Computed values

We ran r2SCAN meta-GGA on SnAuNi$_2$ [#59] and found that its V$_{zz}$(Au) is 1.56 ×10²¹ V/m² and its EFG asymmetry parameter η at the Au site is 0.29.

We ran r2SCAN meta-GGA on Ir$_2$Ni$_2$Cr [#71] and found that its EFG asymmetry parameter η at the Cr site is 0.27.

We ran r2SCAN meta-GGA on ZnPtPdHf [#119] and found that its V$_{zz}$(Hf) is -2.87 ×10²¹ V/m², its magnitude of e²qQ/h at the Hf site is 234 MHz and its highest-frequency Hf NQR line is 50.1 MHz.

We ran r2SCAN meta-GGA on recoil-free γ-ray resonance absorption by gold-197 in AlAu$_6$Ca$_{12}$ [#204] and found that its Mössbauer quadrupole splitting of gold is 2.15 mm/s, its V$_{zz}$(Au) is 19.6 ×10²¹ V/m² and its EFG asymmetry parameter η at the Au site is 0.46.

When CuPd$_9$Fe$_2$ [#123] is calculated with r2SCAN with spin–orbit coupling, the anisotropy constant K is -0.28 MJ/m³ and the magneto-crystalline anisotropy energy E$_{MCA}$ is -0.15 meV per magnetic atom.

We ran r2SCAN meta-GGA on Ga$_3$Ni$_4$Ca$_2$Si [#115] and found that its C$_{66}$ is 29.7 GPa.

We ran r2SCAN+rVV10 on NbAs(001) covered by Nb$_3$Au(100) (remark: the work of separation and contact potential missed their lab checks) and found that its W$_{sep}$ is 2.56 J m-2 and its contact potential difference (CPD) is 0.09 eV.

When P on S's site next to interstitial H in 2H-MoS2 [P63/mmc] is calculated with r2SCAN meta-GGA, the binding energy (P$_\text{S}^{-}$ + H$_\text{i}^{+}$ -> (P$_\text{S}$-H$_\text{i}$)$^{0}$, positive if bound) is 1.71 eV.

We ran r2SCAN+rVV10 with HSE06 band edges on a film of Bi$_2$OS$_2$(001) on MgAl$_2$Se$_4$(0001) and found that its valence band discontinuity ΔE$_v$ (positive if higher in the film) is 0.11 eV and its conduction band discontinuity ΔE$_c$ (positive if higher in the film) is -1.19 eV.

When BaV2O6·H2O [P212121] (on the r2SCAN structure) is calculated with G0W0 from r2SCAN, the theoretical E$_g$ (direct) is 5.42 eV.

We ran r2SCAN meta-GGA on AuMg$_3$ [#194] and found that its V$_{zz}$(Au) is -6.51 ×10²¹ V/m², its EFG asymmetry parameter η at the Au site is 0.00, its magnitude of e²qQ/h at the Au site is 86.2 MHz and its highest-frequency Au NQR line is 43.1 MHz.

We ran r2SCAN with spin–orbit coupling on hP12-WB$_2$ [#194] (remark: The undoped crystal's own electrons and holes change the coefficient by 10 μV/K or more up to 10²¹ per cm³ at 300 K, up to 10²¹ at 600 K and up to 10²¹ at 900 K, and the second set's often at heavier doping and lower temperature too. Those values, of which some even have their sign reversed, hang on the overlap, and on giving electrons and holes the same relaxation time. r2SCAN can close a real gap) and found that its intrinsic Seebeck coefficient at 300 K is -3 μV/K.

We ran r2SCAN meta-GGA on MnGa2SeS3 [P1] and found that its Se a-axis RMS displacement at 298 K is 0.101 Å, its r.m.s. amplitude of vibration of selenium parallel to the b axis at 298 K is 0.104 Å, its rms displacement of Se along c at 298 K is 0.111 Å, its S a-axis RMS displacement at 298 K is 0.105 Å, its r.m.s. amplitude of vibration of sulfur parallel to the b axis at 298 K is 0.104 Å and its rms displacement of S along c at 298 K is 0.100 Å.

When SrAg2SiSeS3 [P1] is calculated with r2SCAN meta-GGA, the Ag a-axis RMS displacement at 298 K is 0.164 Å, the r.m.s. amplitude of vibration of silver parallel to the b axis at 298 K is 0.171 Å, the rms displacement of Ag along c at 298 K is 0.167 Å, the Sr a-axis RMS displacement at 298 K is 0.138 Å, the r.m.s. amplitude of vibration of strontium parallel to the b axis at 298 K is 0.123 Å and the rms displacement of Sr along c at 298 K is 0.138 Å.

We ran r2SCAN with spin–orbit coupling on CaZn2IrO6 [C2/c] and found that its anisotropy constant K is 1.53 MJ/m³ and its magneto-crystalline anisotropy energy E$_{MCA}$ is 1.2 meV per magnetic atom.

When Ga$_2$AuSc$_5$ [#140] is calculated with r2SCAN meta-GGA, the V$_{zz}$(Au) is -4.30 ×10²¹ V/m², the EFG asymmetry parameter η at the Au site is 0.00, the magnitude of e²qQ/h at the Au site is 56.9 MHz and the highest-frequency Au NQR line is 28.5 MHz.

When holes in La2Te4O11 [C2/c] is calculated with r2SCAN with spin–orbit coupling, the maximum S²σ/τ at 300 K is 5.1 ×10¹⁰ W/(m K² s), the maximum S²σ/τ at 600 K is 8.2 ×10¹⁰ W/(m K² s) and the maximum S²σ/τ at 900 K is 10 ×10¹⁰ W/(m K² s).

When Cs$_6$Cl$_5$ [#12] is calculated with r2SCAN+rVV10, the effective mass of electrons is 1.70 m₀.

When V$_2$ZnSe$_4$ [#141] is calculated with r2SCAN meta-GGA, the elastic anisotropy index Aᵁ is 0.19.

We ran r2SCAN with spin–orbit coupling on ZnCo$_2$Zr$_2$ [#127] and found that its Zr orbital magnetic moment (spin quantization axis along [1 $\bar{1}$ 0]) is -0.008 Bohr magnetons.

We ran r2SCAN meta-GGA on Zn$_4$PtTi$_5$ [#123] and found that its V$_{zz}$(Pt) is -20.9 ×10²¹ V/m² and its EFG asymmetry parameter η at the Pt site is 0.23.

When free carriers (electrons) in Al$_{12}$SrO$_{19}$ [#194] is calculated with HSE06 with spin–orbit coupling, the S at carrier concentration 1e+18 cm⁻³ and T = 300 K is -386 μV/K, the S at carrier concentration 1e+19 cm⁻³ and T = 300 K is -197 μV/K and the S at carrier concentration 1e+20 cm⁻³ and T = 300 K is -61 μV/K.

When VSiTe [#129] is calculated with r2SCAN with spin–orbit coupling, the V orbital magnetic moment (spin quantization axis along c) is 0.018 Bohr magnetons and the V orbital magnetic moment (spin quantization axis along [110]) is -0.011 Bohr magnetons.

We ran r2SCAN meta-GGA on HgZr$_4$P$_6$O$_{24}$ [#148] and found that its V$_{zz}$(Hg) is -15.6 ×10²¹ V/m², its EFG asymmetry parameter η at the Hg site is 0.00, its magnitude of e²qQ/h at the Hg site is 146 MHz and its highest-frequency Hg NQR line is 73.1 MHz.